DFT results

We ran r²SCAN on a Zn atom (bonded to 4 O; 2.92 Å from the defect) at an O vacancy (charge 0; the missing O was bonded to 1 In, 1 Ga and 2 Zn; nearest metals Zn at 1.7 Å, Ga at 1.8 Å, Zn at 2.3 Å, In at 2.4 Å and Zn at 2.9 Å) in amorphous InGaZnO4 quenched at 3 K/ps (remark: such values missed their lab check; a learned potential made the glass) and found that its ⁶⁷Zn quadrupole coupling constant (C_Q) is -20.6 MHz and its electric-field-gradient (EFG) asymmetry η is 0.17.